First-principles data

1. Bi$_{2}$CaP$_{2}$Pt$_{7}$ in I4/mmm, tetragonal, neutral phosphorus vacancy defect (VP), 24-atom host supercell, chemical potentials taken from the elemental phases: GGA-PBEsol defect formation enthalpy ΔH$_{f}$ 3.36 eV
2. Cl$_{4}$ORuTl, neutral thallium vacancy defect (VTl) in a sheet, 28-atom host supercell, chemical potentials taken from the elemental phases: DFT-LDA (remark: doubtful: it includes the strain energy of another functional's geometry) defect formation enthalpy ΔH$_{f}$ 2.63 eV
3. Au$_{3}$LaSr(001) surface in Cmcm, orthorhombic, film thickness 9.1 Å: r2SCAN meta-GGA surface formation energy 0.89 J/m^2
4. Ag$_{5}$In$_{2}$Sn in Pmmm, orthorhombic: PET-OMAD-S (machine-learned potential) G$_{H}$ 11.69 GPa, Hill-averaged Young's modulus 33.49 GPa, ν (Hill average) 0.432
5. Co$_{2}$Ge$_{2}$Lu(100) surface in I4/mmm, tetragonal, film thickness 3.9 Å: HSE06 hybrid DFT DOS within ~0.2 eV of E$_{F}$ 0.552 states/eV per atom
6. β-Cr2N in P-31m, Cu substituting for Cr, 1 in 18: r2SCAN meta-GGA DOS within ~0.4 eV of E$_{F}$ 0.973 states/eV per atom
7. AgBa$_{4}$Cu$_{3}$Sb$_{4}$Sr$_{4}$ in P-43m, cubic: r2SCAN meta-GGA effective mass of electrons 0.18 m_e
8. SiSrZn(11-20) surface in P6$_{3}$/mmc, hexagonal, film thickness 8.5 Å: DFT-LDA (remark: doubtful: it includes the strain energy of another functional's geometry) surface formation energy 1.16 J/m^2
9. Ba4SrSn3O12 in Im-3m, neutral Ba vacancy, 40-atom cell: HSE06 hybrid DFT DOS within ~0.4 eV of E$_{F}$ 0.677 states/eV per atom
10. As$_{2}$CuPdSr$_{2}$ in P-6m2, hexagonal: HSEsol DOS within ~0.2 eV of E$_{F}$ 0.170 states/eV per atom
11. Co$_{7}$Pt in Fm-3m, cubic: OFR2 cell volume per atom 11.1 Å3/atom
12. AsIrTe in Pmn2$_{1}$, orthorhombic, neutral iridium vacancy defect (VIr), cell size N$_{atoms}$ = 24: r2SCAN meta-GGA mean radial displacement of the defect's first coordination shell (positive outward) 0.013 Å, greatest distance moved by any host atom 0.163 Å
13. Sc4SbTe3 in I4/mmm, (100) surface, 14.5 Å film: GGA-PBEsol surface formation energy 0.43 J/m^2
14. Ba$_{2}$BiO$_{6}$Sc in Fm-3m, cubic, neutral oxygen vacancy defect (VO), cell size N$_{atoms}$ = 30: HSE06 hybrid DFT computed maximum gap around the Fermi energy 2.787 eV, computed E$_{gap}$ (HOMO-LUMO) 2.787 eV
15. Si$_{2}$Ti in C2/c, monoclinic, palladium dopant on a silicon site (PdSi) (12-fold site), substituted fraction x = 1/20: HSE06 hybrid DFT DOS within ~0.4 eV of E$_{F}$ 0.252 states/eV per atom
16. Fe3Co4Si in I4/mmm, neutral Co vacancy, 32-atom cell: r2SCAN meta-GGA mean radial displacement of the defect's first coordination shell (positive outward) -0.037 Å, greatest distance moved by any host atom 0.098 Å